Calculated properties

amorphous InGaZnO_x (In/Ga/Zn molar ratio 2/3/1), Zn atom (bonded to 5 O; 3.33 Å from the defect) at an O vacancy holding one H (charge -1; as H on metal; the missing O was bonded to 1 In, 2 Ga and 1 Zn; nearest metals In at 1.6 Å, Ga at 2.0 Å, Ga at 2.1 Å, Zn at 2.7 Å and Ga at 3.5 Å) by r2SCAN meta-GGA (remark: not checked against measurements; a learned potential made the glass; it may ionize in a larger cell; metals trap two of the electrons, and in HSE06 such forms are almost never as stable as charge +1; without the cell's charged background, about 0.2 eV higher per unit of positive charge; with the core hole its sign may differ) → initial-state Zn 1s binding-energy shift (relative to its element's mean in the defect-free film) -0.52 eV, initial-state Zn 1s binding-energy shift (relative to the same atom without the defect) 0.00 eV
non-crystalline In-Zn oxide of metal composition In:Zn = 2:1, Zn atom (bonded to 4 O; 3.99 Å from the defect) at an O vacancy holding one H (charge -1; as H on metal; the missing O was bonded to 4 In; nearest metals In at 2.0 Å, In at 2.2 Å, In at 2.3 Å, In at 2.6 Å and Zn at 3.5 Å) by r2SCAN meta-GGA (remark: not checked against measurements; a learned potential made the glass; it may ionize in a larger cell; metals trap two of the electrons, and in HSE06 such forms are almost never as stable as charge +1; without the cell's charged background, about 0.2 eV higher per unit of positive charge; with the core hole its sign may differ) → initial-state Zn 1s binding-energy shift (relative to its element's mean in the defect-free film) 0.22 eV, initial-state Zn 1s binding-energy shift (relative to the same atom without the defect) 0.02 eV
amorphous InGaZnO_x (In/Ga/Zn molar ratio 1/3/6), Zn atom (bonded to 5 O; 3.70 Å from the defect) at interstitial H (charge -1; as H on metal; nearest metals Zn at 1.6 Å, In at 2.2 Å, Zn at 2.6 Å, Ga at 2.7 Å and Ga at 3.1 Å) by r2SCAN meta-GGA (remark: not checked against measurements; a learned potential made the glass; usually not the lowest form at this charge; includes a lasting rearrangement of the glass; without the cell's charged background, about 0.2 eV higher per unit of positive charge; with the core hole its sign may differ) → initial-state Zn 1s binding-energy shift (relative to its element's mean in the defect-free film) 0.17 eV, initial-state Zn 1s binding-energy shift (relative to the same atom without the defect) 0.00 eV
non-crystalline In-Zn oxide of metal composition In:Zn = 1:5, Zn atom (bonded to 4 O; 2.22 Å from the defect) at interstitial H (charge +1; as a hydroxyl; nearest metals Zn at 2.2 Å, Zn at 2.4 Å, Zn at 2.5 Å, Zn at 2.6 Å and Zn at 3.0 Å) by r2SCAN meta-GGA (remark: not checked against measurements; a learned potential made the glass; includes a lasting rearrangement of the glass; without the cell's charged background, about 0.2 eV higher per unit of positive charge; with the core hole its sign may differ) → initial-state Zn 1s binding-energy shift (relative to its element's mean in the defect-free film) 0.06 eV, initial-state Zn 1s binding-energy shift (relative to the same atom without the defect) 0.01 eV
non-crystalline In-Zn oxide of metal composition In:Zn = 1:2, Zn atom (bonded to 3 O; to 4 O without the defect; 2.07 Å from the defect) at an O vacancy (charge +2; the missing O was bonded to 3 Zn; nearest metals Zn at 2.1 Å, Zn at 2.2 Å, Zn at 2.8 Å, Zn at 2.8 Å and Zn at 3.2 Å) by r2SCAN meta-GGA (remark: not checked against measurements; a learned potential made the glass; without the cell's charged background, about 0.2 eV higher per unit of positive charge; with the core hole its sign may differ) → initial-state Zn 1s binding-energy shift (relative to its element's mean in the defect-free film) 1.02 eV, initial-state Zn 1s binding-energy shift (relative to the same atom without the defect) 1.10 eV
non-crystalline Ga-Zn oxide of metal composition Ga:Zn = 5:1, Zn atom (bonded to 4 O; 3.67 Å from the defect) at interstitial H (charge -1; as H on metal; nearest metals Ga at 1.7 Å, Ga at 1.8 Å, Ga at 2.8 Å, Ga at 3.0 Å and Ga at 3.6 Å) by r2SCAN meta-GGA (remark: not checked against measurements; a learned potential made the glass; usually not the lowest form at this charge; includes a lasting rearrangement of the glass; without the cell's charged background, about 0.2 eV higher per unit of positive charge; with the core hole its sign may differ) → initial-state Zn 1s binding-energy shift (relative to its element's mean in the defect-free film) 0.05 eV, initial-state Zn 1s binding-energy shift (relative to the same atom without the defect) -0.10 eV
amorphous InGaZnO4 of low density (4.75 g/cm³), Zn atom (bonded to 3 O; to 4 O without the defect; 3.16 Å from the defect) at an O vacancy holding two H (charge 0; as two H on metals; the missing O was bonded to 1 In and 3 Zn; nearest metals Zn at 1.8 Å, In at 1.9 Å, Zn at 2.0 Å, Zn at 3.2 Å and Zn at 3.2 Å) by r2SCAN meta-GGA (remark: not checked against measurements; a learned potential made the glass; includes a lasting rearrangement of the glass; with the core hole its sign may differ) → initial-state Zn 1s binding-energy shift (relative to its element's mean in the defect-free film) 0.97 eV, initial-state Zn 1s binding-energy shift (relative to the same atom without the defect) 0.34 eV
amorphous In-Ga-Zn oxide (In:Ga:Zn = 10:1:1), Zn atom (bonded to 4 O; 3.96 Å from the defect) at interstitial H (charge -1; as H on metal; nearest metals In at 1.8 Å, Zn at 2.2 Å, In at 2.8 Å, In at 3.2 Å and In at 3.2 Å) by r2SCAN meta-GGA (remark: not checked against measurements; a learned potential made the glass; usually not the lowest form at this charge; includes a lasting rearrangement of the glass; without the cell's charged background, about 0.2 eV higher per unit of positive charge; with the core hole its sign may differ) → initial-state Zn 1s binding-energy shift (relative to its element's mean in the defect-free film) -0.34 eV, initial-state Zn 1s binding-energy shift (relative to the same atom without the defect) -0.04 eV
amorphous InGaZnO_x (In/Ga/Zn molar ratio 2/1/3), Zn atom (neighbours O at 1.97, 1.99 and 2.06 Å; H at 1.63 Å; nearest metal Zn at 2.81 Å; 1.63 Å from the defect) at interstitial H (charge -1; as H on metal; nearest metals Zn at 1.6 Å, Zn at 1.7 Å, Zn at 2.8 Å, Zn at 2.8 Å and Ga at 3.0 Å) by r2SCAN meta-GGA (remark: not checked against measurements; a learned potential made the glass; usually not the lowest form at this charge; without the cell's charged background, about 0.2 eV higher per unit of positive charge; with the core hole its sign may differ) → initial-state Zn 1s binding-energy shift (relative to its element's mean in the defect-free film) 0.47 eV, initial-state Zn 1s binding-energy shift (relative to the same atom without the defect) 0.25 eV
amorphous InGaZnO_x (In/Ga/Zn molar ratio 5/1/6), Zn atom (bonded to 4 O; to 5 O without the defect; 2.58 Å from the defect) at interstitial H (charge -1; as a hydroxyl; nearest metals Ga at 2.4 Å, In at 2.5 Å, Ga at 2.5 Å, Zn at 2.6 Å and Zn at 2.6 Å) by r2SCAN meta-GGA (remark: not checked against measurements; a learned potential made the glass; it may ionize in a larger cell; metals trap two of the electrons, and in HSE06 such forms are almost never as stable as charge +1; includes a lasting rearrangement of the glass; without the cell's charged background, about 0.2 eV higher per unit of positive charge; with the core hole its sign may differ) → initial-state Zn 1s binding-energy shift (relative to its element's mean in the defect-free film) -0.01 eV, initial-state Zn 1s binding-energy shift (relative to the same atom without the defect) 0.37 eV
non-crystalline Ga-Zn oxide of metal composition Ga:Zn = 1:2, Zn atom (with a share of the trapped electrons; neighbours O at 1.96, 2.00 and 2.17 Å; nearest metal Ga at 2.47 Å; 1.97 Å from the defect) at an O vacancy (charge 0; the missing O was bonded to 1 Ga and 3 Zn; nearest metals Ga at 1.4 Å, Zn at 2.0 Å, Zn at 2.4 Å, Zn at 2.5 Å and Ga at 3.4 Å) by r2SCAN meta-GGA (remark: not checked against measurements; a learned potential made the glass; includes a lasting rearrangement of the glass; with the core hole its sign may differ) → initial-state Zn 1s binding-energy shift (relative to its element's mean in the defect-free film) 0.42 eV, initial-state Zn 1s binding-energy shift (relative to the same atom without the defect) 0.13 eV
non-crystalline Ga-Zn oxide of metal composition Ga:Zn = 1:1, Zn atom (bonded to 4 O; 3.81 Å from the defect) at an O vacancy holding one H (charge +1; as H on metal; the missing O was bonded to 3 Ga; nearest metals Ga at 1.9 Å, Ga at 2.4 Å, Ga at 2.8 Å, Zn at 2.9 Å and Zn at 3.4 Å) by r2SCAN meta-GGA (remark: not checked against measurements; a learned potential made the glass; without the cell's charged background, about 0.2 eV higher per unit of positive charge; with the core hole its sign may differ) → initial-state Zn 1s binding-energy shift (relative to its element's mean in the defect-free film) 0.01 eV, initial-state Zn 1s binding-energy shift (relative to the same atom without the defect) 0.16 eV
amorphous Ga-Zn oxide (Ga:Zn = 2:1), Zn atom (bonded to 5 O; to 4 O without the defect; 3.35 Å from the defect) at an O vacancy (charge +2; the missing O was bonded to 3 Ga; nearest metals Ga at 1.7 Å, Ga at 1.9 Å, Ga at 2.5 Å, Ga at 3.3 Å and Zn at 3.3 Å) by r2SCAN meta-GGA (remark: not checked against measurements; a learned potential made the glass; includes a lasting rearrangement of the glass; without the cell's charged background, about 0.2 eV higher per unit of positive charge; with the core hole its sign may differ) → initial-state Zn 1s binding-energy shift (relative to its element's mean in the defect-free film) -0.32 eV, initial-state Zn 1s binding-energy shift (relative to the same atom without the defect) -0.49 eV
non-crystalline In-Zn oxide of metal composition In:Zn = 1:3, Zn atom (bonded to 4 O; 3.08 Å from the defect) at an O vacancy holding one H (charge -1; as H on metal; the missing O was bonded to 1 In and 3 Zn; nearest metals Zn at 1.3 Å, In at 2.0 Å, Zn at 2.1 Å, Zn at 2.3 Å and Zn at 3.1 Å) by r2SCAN meta-GGA (remark: not checked against measurements; a learned potential made the glass; it may ionize in a larger cell; metals trap two of the electrons, and in HSE06 such forms are almost never as stable as charge +1; without the cell's charged background, about 0.2 eV higher per unit of positive charge; with the core hole its sign may differ) → initial-state Zn 1s binding-energy shift (relative to its element's mean in the defect-free film) 0.05 eV, initial-state Zn 1s binding-energy shift (relative to the same atom without the defect) 0.12 eV
non-crystalline Ga-Zn oxide of metal composition Ga:Zn = 1:5, Zn atom (bonded to 4 O; 2.60 Å from the defect) at an O vacancy (charge 0; the missing O was bonded to 2 Ga and 1 Zn; nearest metals Ga at 1.3 Å, Ga at 1.5 Å, Zn at 2.6 Å, Zn at 3.1 Å and Zn at 3.1 Å) by r2SCAN meta-GGA (remark: not checked against measurements; a learned potential made the glass; with the core hole its sign may differ) → initial-state Zn 1s binding-energy shift (relative to its element's mean in the defect-free film) 0.14 eV, initial-state Zn 1s binding-energy shift (relative to the same atom without the defect) 0.11 eV
non-crystalline In-Zn oxide of metal composition In:Zn = 1:1, Zn atom (bonded to 4 O; 3.28 Å from the defect) at an O vacancy holding two H (charge +2; as one H on metal and a hydroxyl; the missing O was bonded to 3 In; nearest metals In at 1.9 Å, In at 2.3 Å, In at 2.7 Å, Zn at 3.3 Å and Zn at 3.4 Å) by r2SCAN meta-GGA (remark: not checked against measurements; a learned potential made the glass; includes a lasting rearrangement of the glass; without the cell's charged background, about 0.2 eV higher per unit of positive charge; with the core hole its sign may differ) → initial-state Zn 1s binding-energy shift (relative to its element's mean in the defect-free film) -0.03 eV, initial-state Zn 1s binding-energy shift (relative to the same atom without the defect) -0.09 eV
amorphous In-Ga-Zn oxide (In:Ga:Zn = 1:1:2), Zn atom (bonded to 3 O and 1 H; to 3 O without the defect; 1.78 Å from the defect) at an O vacancy holding one H (charge -1; as H on metal; the missing O was bonded to 2 Ga and 1 Zn; nearest metals Ga at 1.5 Å, Ga at 1.7 Å, Zn at 2.1 Å, Zn at 3.2 Å and Zn at 3.4 Å) by r2SCAN meta-GGA (remark: not checked against measurements; a learned potential made the glass; metals trap two of the electrons, and in HSE06 such forms are almost never as stable as charge +1; without the cell's charged background, about 0.2 eV higher per unit of positive charge; with the core hole its sign may differ) → initial-state Zn 1s binding-energy shift (relative to its element's mean in the defect-free film) 0.25 eV, initial-state Zn 1s binding-energy shift (relative to the same atom without the defect) -0.31 eV
amorphous InGaZnO_x (In/Ga/Zn molar ratio 1/1/4), Zn atom (bonded to 4 O and 1 H; to 4 O without the defect; 1.89 Å from the defect) at an O vacancy with one H 2.1 Å away (charge -1; as H on metal; the missing O was bonded to 1 Ga and 2 Zn; the metals nearest to the vacant site are Ga at 1.5 Å, Zn at 1.6 Å, Zn at 1.9 Å, Ga at 3.3 Å and Zn at 3.4 Å) by r2SCAN meta-GGA (remark: not checked against measurements; a learned potential made the glass; it may ionize in a larger cell; metals trap two of the electrons, and in HSE06 such forms are almost never as stable as charge +1; without the cell's charged background, about 0.2 eV higher per unit of positive charge; with the core hole its sign may differ) → initial-state Zn 1s binding-energy shift (relative to its element's mean in the defect-free film) 0.21 eV, initial-state Zn 1s binding-energy shift (relative to the same atom without the defect) -0.11 eV
amorphous InGaZnO_x (In/Ga/Zn molar ratio 5/1/3), Zn atom (bonded to 4 O; 3.88 Å from the defect) at interstitial H (charge -1; as a hydroxyl; nearest metals Zn at 2.3 Å, In at 2.6 Å, Ga at 2.8 Å, In at 2.9 Å and Zn at 3.0 Å) by r2SCAN meta-GGA (remark: not checked against measurements; a learned potential made the glass; it may ionize in a larger cell; metals trap two of the electrons, and in HSE06 such forms are almost never as stable as charge +1; without the cell's charged background, about 0.2 eV higher per unit of positive charge; with the core hole its sign may differ) → initial-state Zn 1s binding-energy shift (relative to its element's mean in the defect-free film) 0.20 eV, initial-state Zn 1s binding-energy shift (relative to the same atom without the defect) -0.01 eV